{"formula": "Th2S3-type Ti₂O₃", "case": "(013) surface plane", "xc": "r2SCAN+U", "remark": "with the H2O split", "adsorption energy of H2O on a metal or metalloid ion [eV]": -0.88, "adsorption energy of H2O on a metal or metalloid ion less that of NH3 [eV]": 0.17}
{"formula": "FeIr(BO₃)₂", "sg": "R3̄", "case": "(101̄4) surface plane, on: cation", "xc": "r2SCAN+U", "adsorption energy of H2O on a metal or metalloid ion [eV]": -1.91, "adsorption energy of NH3 on a metal or metalloid ion [eV]": -2.62, "adsorption energy of H2O on a metal or metalloid ion less that of NH3 [eV]": 0.71}